Simulation summary

We ran PBEsol on ordered Ga$_{0.5}$Al$_{0.5}$P in P3m1 (under biaxial strain of +2% in the (0001) plane, other dimensions fixed) and found that its nearest-neighbor distance averaged over all atoms is 2.388 Å, its shortest Ga nearest-neighbour distance is 2.383 Å and its maximum first-shell Ga–neighbour separation r$_{max}$ is 2.397 Å.